Calculated properties

r2SCAN+rVV10 gives the etch step (*O)2SiF2 + HCOOH(g) → (*O)SiF2(OCHO) + *OH (HCOOH breaking the Si-O back bond; once the site has reacted with 1 HF) on α-cristobalite SiO2(101) with 4.9 single silanols per nm² (1.63 nm² cell) (remark: charges from the smooth valence density) a total Bader charge Q of the gas-derived atoms in the adsorbed-product structure of -0.10 e.
r2SCAN+rVV10 predicts that the etch step (*N)2(*NH)Si(OCH3) + H2O(g) → (*N)2Si(OCH3)(OH)···*NH2 (H2O adding across the Si-N back bond (to *NH)) on β-Si3N4(0001) with 6.0 NH2 and 6.0 NH per nm² (1.50 nm² cell) (remark: charges from the smooth valence density) has a sum of the Bader charges of the atoms from the gas phase at the TS of -0.19 e and a total Bader charge Q of the gas-derived atoms in the adsorbed-product structure of -0.33 e.